Simulation summary

B2 NiAl, gold-on-aluminum substitution by DFT-r2SCAN (remark: not checked against measurements) -> defect relaxation volume 4.7 Å^3, rate of change of formation energy with (001) in-plane biaxial tensile strain -38 meV/%, slope of defect formation energy vs. axial tensile strain, uniaxial stress in the [100] direction -11 meV/%
a Ge dangling bond (backed by two Ge and one O) with added F near the interface of Al2O3 on Ge(001), 0.2 Å into the Ge from interface 2, the lower (001) face of Ge against Al2O3 by DFT-r2SCAN (remark: one site in one model; shallow levels aren't counted; a lower structure may be missing) -> equilibrium charge state for any Fermi level position in the Ge gap 0.00 e
free pair of neutral cesium and lead atoms, lowest-lying state found, measured from the free-atom dissociation limit by scalar-relativistic Hartree-Fock (remark: not checked against measurements) -> E_int at R = 0.4 Å 9449.1 eV, E_int at R = 0.45 Å 6658.4 eV, E_int at R = 0.5 Å 4855.8 eV, E_int at R = 0.6 Å 2730.7 eV, E_int at R = 0.7 Å 1602.8 eV, E_int at R = 0.8 Å 992.0 eV
Cl adsorbed on clean Pt(110), coverage 1.1 nm⁻², reaction Cl(g) → Cl(surface), 0.87 nm² slab cell by rev-vdW-DF2//r²SCAN+rVV10 (remark: r2SCAN+rVV10 missed its lab check; its electronic state is in doubt; r2SCAN+rVV10's magnetism here may be an artefact) -> avg. reaction energy, zero to current coverage -3.40 eV
clean (0001) surface of cobalt, reaction [C4H9S]* + Hf(NMe2)4 → NMe2* + [C4H9S]Hf(NMe2)3 (Hf(NMe2)4 = tetrakis(dimethylamido)hafnium) at a full inhibitor layer of butanethiol (bound by BuSH → C4H9S* + ½ H2; 6.1 per nm²), less one molecule per cell,, in-plane cell area 1.47 nm² by optB88-vdW//r²SCAN+rVV10 (remark: not checked against measurements; an inhibitor lifts off the surface, over an unknown barrier; from a constrained structure, not a true saddle) -> E_TS relative to the separated reactants 3.12 eV, reaction barrier from the adsorbed state 3.93 eV
reaction of gaseous MoCl5 with 13/12 Si3H8(g) to give solid MoSi2, 5/4 SiCl4(g) and 13/3 H2(g) by ωB97M(2) with measured sublimation enthalpies and rev-vdW-DF2's formation energy of the solid (remark: the same calculation in ωB97M-V missed its lab check) -> ΔH_r at 298 K -6.74 eV
gas-phase reaction Al(N(CH3)2)2(EtCp) → Al(cyclo[C(CH2CH2)CHCHCHCH])(N(CH3)2) + HN(CH3)2 by ωB97M(2)//PBE0-D3(BJ) (remark: the same calculation in ωB97M-V missed its lab check on main-group barriers; a bond opens before this saddle, over an unknown barrier) -> activation enthalpy at 298 K (one step) 162.6 kJ mol⁻¹
gas-phase dissociative electron attachment e⁻ + InMe2(OtBu) → InMe2⁻ + OtBu by r²SCAN-D4//ωB97X-D3(BJ) (remark: not checked against measurements) -> thermochemical threshold at 0 K 2.09 eV
Cl-adsorbed RhSi(010) surface in the MnP structure, 1 Cl atom per cell, surface area per cell: 142 Å² by r²SCAN + Boltzmann transport (remark: this method missed its lab check on pure metals) -> diffuse scattering fraction 1 - p (0 for specular scattering) 0.730, current-direction-averaged slope of film resistivity versus inverse thickness per surface, thick-film limit 145.48 μΩ cm nm, Δρ·d per surface, thick-film limit, I ∥ [100] 241.48 μΩ cm nm, Δρ·d per surface, thick-film limit, I ∥ [001] 49.47 μΩ cm nm, σ_d (diffuse scattering, per defect) -0.1 Å², defect-induced increase in the resistivity-thickness product, scaled to a defect density of 1 nm⁻² -0.14 μΩ cm nm
protonolysis reaction IrF6 + CH3CH(CH3)OH → Ir(CH3CH(CH3)O)F5 + HF in the gas phase by ωB97X-D3(BJ) -> d(Ir-F) for the reacting bond of reactant 1 1.83 Å, MBO(Ir–F) for the reacting bond in the first reactant 0.96, Hirshfeld partial charge on the Ir atom of the first reactant 0.87 e, r(H-O) for the reacting bond of reactant 2 0.96 Å, second-reactant Mayer bond order for the H–O bond that undergoes reaction 0.98
beta-Ga2O3, gallium self-interstitial next to a magnesium-on-gallium substitution, charge +2, on the Ga site with 4 O at 1.84 to 1.87 Å and the Ga site with 6 O at 1.94 to 2.07 Å, atom: Mg with 6 O at 1.85 to 2.46 Å and 1 Ga at 2.55 Å, part of the defect by r²SCAN ΔSCF (remark: such values missed their lab check, which had only other elements; the frozen core may make Mg's shifts 10 to 20% too large) -> Mg 2p BE shift referenced to the magnesium-on-gallium defect with charge -1 1.90 eV, initial-state contribution to the Mg 2p core-level shift relative to substitutional Mg on the Ga site in charge state -1 1.95 eV, Mg 2p XPS shift due to final-state effects (referenced to magnesium substituting for gallium in the -1 charge state) -0.05 eV
tetragonal P42/nmc ZrO2 with Ge substituting 6.25% of the cations, on a (001) polar-phase template at 0% epitaxial strain, in its own energetically favored orientation, one Zr30Ge2O64 quasirandom configuration by DFT (LDA) (remark: the same calculation in r2SCAN+rVV10 missed its lab check) -> total energy difference with respect to the Pca2_1 ferroelectric film -16.4 meV per formula unit
NH3/graphene (one molecule, free-standing sheet, one C6 ring missing, 6 rim C replaced by N), at the top of the permeation barrier by r²SCAN+rVV10 -> in-plane dilation Δr of the opening, as the mean displacement of the closest atoms away from the guest 0.02 Å, displacement of the most displaced sheet atom 0.03 Å, substrate deformation energy 0.02 eV, net spin magnetic moment μ_s 0.00 Bohr magnetons
decomposition of adsorbed COOH to adsorbed CO and adsorbed OH on Al/Rh-terminated RhAl(110) by rev-vdW-DF2 (remark: this method missed its lab check; the saddle is mainly another motion than the bond's breaking) -> E_a from the adsorbed reactant 0.56 eV
C dangling bond on a top-layer C_Si antisite back-bonded to three C atoms near the polar-face SiO2/4H-SiC interface (model 4), 0.9 Å into the 4H-SiC from interface 1, the Si face, (0001), of 4H-SiC against SiO2, total charge +1, reaction: C-H + H on an anion → bare C + H2 by DFT-HSE06 (remark: one path at one site in one model; this method missed its lab check) -> energy of the transition state relative to the neutral dangling bond alone, H2 in the gas and a hole at the valence edge of 4H-SiC -0.36 eV, energy of the final state relative to the neutral dangling bond alone, H2 in the gas and a hole at the valence edge of 4H-SiC -1.32 eV
Li2IrIn in F-43m by TASK (remark: not checked against measurements) -> S_F, summed over both spins 25.8 Å⁻², ⟨v_F⟩ 9.52 ×10⁵ m/s, N(E_F) 0.267 states/(eV atom)